Calculated properties

optB88-vdW run on IrW3 (space group No. 223) finished: mean density of states in a window of roughly ±0.4 eV centred on EF = 1.014 states/eV per atom